Simulation summary

[revPBE] B2 RhAl in Pm-3m: density of states within about 0.4 eV of the Fermi level = 0.308 states/eV per atom
[GGA-PBE] TaNb2B6 in R-3m (remark: doubtful): density of states within about 0.4 eV of the Fermi level = 0.329 states/eV per atom
[RPBE] hcp Mg: density of states within about 0.4 eV of the Fermi level = 0.395 states/eV per atom
[DFT-LDA] Sm-type Li: density of states within about 0.4 eV of the Fermi level = 0.478 states/eV per atom